{"compound": "Li₂MgS₆Y₃", "space_group": "C2/m", "method": "GGA-PBEsol", "elastic Debye temperature θD [K]": 416.4}
{"compound": "O₅TiW", "space_group": "Pmc2₁", "method": "GGA-PBEsol", "elastic Debye temperature θD [K]": 241.4}
{"compound": "Au₃V", "space_group": "Pm-3m", "system": "at the lattice parameters of VPt₃", "method": "SOGGA", "remark": "doubtful", "elastic Debye temperature θD [K]": 204.8}
{"compound": "Cd₂Pb₄Se₅Te", "space_group": "P-3m1", "method": "HSE", "elastic Debye temperature θD [K]": 195.8}
{"compound": "At₂Hg", "space_group": "I-42d", "method": "GGA-PBEsol", "elastic Debye temperature θD [K]": 77.28}
{"compound": "Mg₃Si₂Y₂", "space_group": "C2/m", "method": "r²SCAN", "elastic Debye temperature θD [K]": 452.9}
{"compound": "ordered LaSi₀.₂₅Ge₀.₇₅", "space_group": "Cm", "method": "GGA-PBEsol", "elastic Debye temperature θD [K]": 277.8}
{"compound": "AlHgZr₂", "space_group": "P4/mmm", "method": "DFT-LDA", "elastic Debye temperature θD [K]": 314.8}
{"compound": "ZnHfNbC", "space_group": "P2/m", "system": "on the lattice of MgHfNbC", "method": "GGA-PBEsol", "elastic Debye temperature θD [K]": 321.1}
{"compound": "Mg2Pb2P3As", "space_group": "C2", "system": "on the lattice of Mg2Sn2P3As", "method": "HSE", "elastic Debye temperature θD [K]": 245.9}
{"compound": "Hf3NiO", "space_group": "Cmcm", "system": "on the lattice of Hf3NiN", "method": "r²SCAN", "elastic Debye temperature θD [K]": 341.2}
{"compound": "Co₂Fe₃", "space_group": "C2/c", "method": "GGA-PBEsol", "elastic Debye temperature θD [K]": 642.3}
{"compound": "C₃Ga₃Sc", "space_group": "P6₃/mmc", "method": "GGA-PBEsol", "elastic Debye temperature θD [K]": 674.5}
{"compound": "Li2AlBSe4", "space_group": "I-4", "method": "GGA-PBEsol", "elastic Debye temperature θD [K]": 286.2}
{"compound": "MnRu₄Si₃", "space_group": "I4/mmm", "method": "MACE-MPA-0 (machine-learned potential)", "elastic Debye temperature θD [K]": 551.2}
{"compound": "AsSbScY", "space_group": "R3m", "method": "GGA-PBEsol", "elastic Debye temperature θD [K]": 317.6}
{"compound": "CdInAsS", "space_group": "R3m", "method": "r²SCAN", "elastic Debye temperature θD [K]": 238.4}
{"compound": "GaNb₂", "space_group": "I4/mmm", "method": "r²SCAN", "elastic Debye temperature θD [K]": 367.5}
{"compound": "ordered Ga₀.₂Al₀.₈P", "space_group": "I-4m2", "system": "at the lattice parameters of GaAl₄As₅", "method": "r²SCAN", "elastic Debye temperature θD [K]": 517.4}
{"compound": "Ge₂O₆Ti", "space_group": "P-31m", "method": "GGA-PBEsol", "elastic Debye temperature θD [K]": 774.7}
{"compound": "Al₆AsP₄Sb", "space_group": "C222", "method": "PET-OMAD-S (machine-learned potential)", "elastic Debye temperature θD [K]": 415.2}
{"compound": "CuCdAlTe3", "space_group": "Cm", "method": "r²SCAN", "elastic Debye temperature θD [K]": 212.2}
{"compound": "BeCd₃Se₄", "space_group": "R3m", "method": "GGA-PBEsol", "elastic Debye temperature θD [K]": 201.1}
{"compound": "AuSbTe₂", "space_group": "Cmmm", "method": "WC", "elastic Debye temperature θD [K]": 185.6}